Calculated properties

With HSE06, we obtain for Ba2YInS5 in Cmc21, orthorhombic a computed direct gap Eg^dir of 2.71 eV and a computed band gap with SOC of 2.69 eV.

Calculations on Mg3HgO4 in Pmn21, orthorhombic with r²SCAN yield a computed direct gap Eg^dir of 1.73 eV and a computed band gap with SOC of 1.63 eV.

Calculations on Mg2(PO4)(OH) in Pnma, orthorhombic with HSE06 yield a computed direct gap Eg^dir of 7.02 eV and a computed band gap with SOC of 7.02 eV.

Calculations on Ca2AlTaO6 in C2/m, monoclinic with HSE06 yield a computed direct gap Eg^dir of 5.64 eV, a computed band gap with SOC of 5.48 eV and a computed smallest same-k valence-to-conduction gap with SOC of 5.61 eV.

With HSE06, we obtain for NaYIn4S8 in R3m a computed direct gap Eg^dir of 1.46 eV and a computed band gap with SOC of 1.44 eV.

Calculations on RbV2Br6 in C2/m, monoclinic with HSE06 yield a computed direct gap Eg^dir of 1.14 eV.

With HSE06, we obtain for NaBaTbWO6 in F-43m, cubic (remark: 4f levels left out) a computed direct gap Eg^dir of 3.94 eV, a computed band gap with SOC of 3.87 eV and a computed smallest same-k valence-to-conduction gap with SOC of 3.88 eV.

With HSE06, we obtain for NbSbO4 in Cm, monoclinic a computed direct gap Eg^dir of 4.31 eV, a computed band gap with SOC of 3.57 eV and a computed smallest same-k valence-to-conduction gap with SOC of 4.31 eV. Measurements on NbSbO4 (Pna21) find a band gap of 3.1 eV (powder).